{"compound": "Cu5Si2", "space_group": "Cmcm", "system": "(131) surface", "method": "r2SCAN+rVV10", "electron work function [eV]": 4.6}
{"compound": "iron niobium telluride FeNbTe3", "space_group": "No. 11", "system": "(100) surface plane", "method": "r2SCAN+rVV10", "electron work function [eV]": 4.8}
{"compound": "Hf-Ta-Ru compound Hf3TaRu4", "space_group": "No. 123", "system": "(214) surface plane", "method": "r2SCAN", "electron work function [eV]": 3.6}
{"compound": "Au2Cd3", "space_group": "I4/mmm", "system": "(110) surface", "method": "r2SCAN", "electron work function [eV]": 4.4}